Compound & Symmetry & Case & observed & Functional & Result \\
\hline
Pd4Ni2Ge2Si & Amm2, orthorhombic & substitutional Au on the Pd site (Au_Pd) (site 1 of 3), site fraction 1/16 & - & r2SCAN & lattice constant a 3.524 Å; lattice constant b 10.95 Å; lattice constant c 6.399 Å; mean distance from the doped site to its 11 nearest neighbours 2.740 Å; change in volume per atom 0.627 % \\
CaIrAl4Si2 & P4/mmm, tetragonal & substitutional Ni on the Si site (Ni_Si), site fraction 1/8 & - & r2SCAN & lattice constant a 4.134 Å; lattice constant c 8.307 Å; mean distance from the doped site to its 5 nearest neighbours 2.397 Å; change in volume per atom -1.129 % \\
CaY2Au3 & P4/mmm, tetragonal & substitutional Pt on the Au site (Pt_Au) (14-fold site), site fraction 1/12 & - & r2SCAN & lattice constant a 3.591 Å; lattice constant c 10.75 Å; mean distance from the doped site to its 14 nearest neighbours 3.270 Å; change in volume per atom -0.755 % \\
Zr6AlN & R-3, rhombohedral & - & - & r2SCAN & lattice constant a 8.495 Å; lattice constant c 7.685 Å; density 6.103 g/cm³; mean distance to the nearest neighbour 2.356 Å; shortest distance between two atoms 2.250 Å \\
ordered MnP0.25Sb0.75 & Pm, monoclinic & - & - & PBEsol & lattice constant a 5.847 Å; lattice constant b 3.514 Å; lattice constant c 6.183 Å; density 8.052 g/cm³; mean distance to the nearest neighbour 2.423 Å; mean distance from Sb to its 6 nearest neighbours 2.622 Å \\
AuBe5-type UNi5 & - & substitutional Cu on the Ni site (Cu_Ni) (16-fold site), site fraction 1/20 & - & PBEsol & lattice constant a 6.683 Å; mean distance from the doped site to its 16 nearest neighbours 2.807 Å; change in volume per atom 0.505 % \\
GaGe2Sb & I-42d, tetragonal & - & - & r2SCAN & lattice constant a 5.917 Å; lattice constant c 11.89 Å \\
CsKSnF6 & C2, monoclinic & - & - & r2SCAN & lattice constant a 6.396 Å; lattice constant b 11.08 Å; lattice constant c 5.739 Å; density 3.305 g/cm³; mean distance to the nearest neighbour 2.171 Å; mean distance from Sn to its 6 nearest neighbours 1.986 Å \\
Sc2AgGa & P4/mmm, tetragonal & substitutional Sn on the Ga site (Sn_Ga), site fraction 1/8 & - & r2SCAN & lattice constant a 3.350 Å; lattice constant c 6.976 Å; mean distance from the doped site to its 8 nearest neighbours 2.994 Å; change in volume per atom 1.340 % \\
rhombohedral boron nitride & - & substitutional C on the N site (C_N), site fraction 1/32 & - & r2SCAN+rVV10 & lattice constant a 2.507 Å; lattice constant c 9.749 Å; mean distance from the doped site to its 3 nearest neighbours 1.506 Å; change in volume per atom 0.405 % \\
Mn3Co4Si & I4/mmm, tetragonal & substitutional Al on the Si site (Al_Si), site fraction 1/4 & - & r2SCAN & lattice constant a 3.987 Å; lattice constant c 11.31 Å; mean distance from the doped site to its 8 nearest neighbours 2.473 Å; change in volume per atom 0.459 % \\
chalcopyrite copper gallium diselenide & - & substitutional Hf on the Cu site (Hf_Cu), site fraction 1/8 & - & r2SCAN & lattice constant a 5.666 Å; lattice constant c 11.33 Å; mean distance from the doped site to its 4 nearest neighbours 2.546 Å; change in volume per atom 4.218 % \\
Ti2IrO5 & C2/m & - & - & r2SCAN & lattice constant a 9.805 Å; lattice constant b 3.954 Å; lattice constant c 9.756 Å \\
Rb2WF4Cl2 & C2/m, monoclinic & - & - & r2SCAN & lattice constant a 12.12 Å; lattice constant b 6.276 Å; lattice constant c 5.068 Å; density 4.326 g/cm³; mean distance to the nearest neighbour 2.267 Å; β of the conventional cell 92.65 ° \\
Pt8Al21 & I41/a, tetragonal & substitutional Co on the Pt site (Co_Pt) (10-fold site), site fraction 1/16 & - & r2SCAN & lattice constant a 12.94 Å; lattice constant c 10.64 Å; mean distance from the doped site to its 10 nearest neighbours 2.556 Å; change in volume per atom -0.742 % \\
diplatinum silicide (Pt2Si) & P31m, trigonal & substitutional Zn on the Pt site (Zn_Pt) (4-fold site), site fraction 1/18 & - & PBEsol & lattice constant a 6.542 Å; lattice constant c 3.512 Å; mean distance from the doped site to its 4 nearest neighbours 2.546 Å; change in volume per atom -0.017 % \\
Sc2Rh3Sn2 & R3m & Si substituting for Sn (11-fold site), 1 in 8 & - & r2SCAN & lattice constant a 4.479 Å; lattice constant c 21.64 Å; mean distance from the doped site to its 11 nearest neighbours 2.865 Å; change in volume per atom -1.552 % \\
BiTeO3I & P21/c, monoclinic & substitutional Sn on the Bi site (Sn_Bi), site fraction 1/4 & - & r2SCAN+D3(BJ) & lattice constant a 9.123 Å; lattice constant b 7.154 Å; lattice constant c 7.979 Å; mean distance from the doped site to its 5 nearest neighbours 2.316 Å; change in volume per atom 0.115 % \\
RuAl2 & Fddd & Mo substituting for Ru, 1 in 8 & - & r2SCAN & lattice constant a 4.717 Å; lattice constant b 8.024 Å; lattice constant c 8.846 Å; mean distance from the doped site to its 10 nearest neighbours 2.673 Å; change in volume per atom 1.495 % \\
Al3PAsSb & P3m1, trigonal & substitutional Te on the Sb site (Te_Sb), +2.4% biaxial strain in the (0001) plane (indexed on the ordered cell), 1 in 4 & - & PBEsol & lattice constant a 4.175 Å; lattice constant c 9.821 Å; mean distance from the doped site to its 4 nearest neighbours 2.713 Å; change in volume per atom -0.769 % \\
orthorhombic CaTiO3 & Pnma & Ta substituting for Ti, 25% Ta & - & r2SCAN & lattice constant a 5.499 Å; lattice constant b 7.702 Å; lattice constant c 5.402 Å; mean distance from the doped site to its 6 nearest neighbours 1.982 Å; change in volume per atom 2.664 % \\
WZnAl2 & I-4m2, tetragonal & substitutional Mo on the W site (Mo_W), site fraction 1/9 & - & r2SCAN & lattice constant a 3.701 Å; lattice constant c 8.462 Å; mean distance from the doped site to its 12 nearest neighbours 2.746 Å; change in volume per atom -0.011 % \\
Ti2Ni & Fd-3m & - & a = 11.29 Å (E9_3) & r2SCAN & lattice constant a 11.24 Å \\
TaCo2Ni & R-3m, rhombohedral & - & - & PBEsol & lattice constant a 5.112 Å; lattice constant c 18.52 Å; density 12.74 g/cm³; mean distance to the nearest neighbour 2.461 Å; shortest distance between two atoms 2.415 Å \\
Sc3ZrGe2C2 & P3m1, trigonal & substitutional Hf on the Zr site (Hf_Zr), site fraction 1/4 & - & r2SCAN & lattice constant a 3.329 Å; lattice constant c 13.81 Å; mean distance from the doped site to its 3 nearest neighbours 2.244 Å; change in volume per atom -0.275 % \\
Pt5Ag4 & I4/mmm, tetragonal & - & - & r2SCAN & lattice constant a 8.569 Å; lattice constant c 3.925 Å; density 16.22 g/cm³; mean distance to the nearest neighbour 2.809 Å; mean distance from Pt to its 12 nearest neighbours 2.826 Å \\
Cd3Zn5S5Se3 & Cm & As substituting for Se (next to 2 Cd and 2 Zn), 1 in 6 & - & r2SCAN & lattice constant a 27.33 Å; lattice constant b 3.929 Å; lattice constant c 6.988 Å; mean distance from the doped site to its 4 nearest neighbours 2.507 Å; change in volume per atom -0.281 % \\
ScNb2B6 & P-31m, trigonal & - & - & r2SCAN & lattice constant a 5.372 Å; lattice constant c 3.368 Å \\
Ga2B3P5 & Imm2, orthorhombic & substitutional Sn on the P site (Sn_P) (next to 1 B), site fraction 1/15 & - & r2SCAN & lattice constant a 3.389 Å; lattice constant b 17.91 Å; lattice constant c 4.931 Å; mean distance from the doped site to its nearest neighbour 2.197 Å; change in volume per atom 1.716 % \\
ordered Sr0.75Ca0.25Al2 & Cm, monoclinic & substitutional Eu on the Sr site (Eu_Sr) (next to 12 Al, 1 Ca and 3 Sr), site fraction 1/9 & - & PBEsol & lattice constant a 9.926 Å; lattice constant b 5.733 Å; lattice constant c 9.954 Å; mean distance from the doped site to its 16 nearest neighbours 3.386 Å; change in volume per atom -0.733 % \\
Co7Cu3 & P3m1, trigonal & substitutional Li on the Cu site (Li_Cu) (site 1 of 3), 16.7% Li doping & - & r2SCAN & lattice constant a 2.477 Å; lattice constant c 20.64 Å; mean distance from the doped site to its 12 nearest neighbours 2.554 Å; change in volume per atom 0.594 % \\
Hg3Zn3S2Se4 & P3m1, trigonal & substitutional Sb on the Zn site (Sb_Zn) (site 2 of 3), site fraction 1/12 & - & r2SCAN & lattice constant a 4.161 Å; lattice constant c 20.46 Å; mean distance from the doped site to its 4 nearest neighbours 2.763 Å; change in volume per atom 2.690 % \\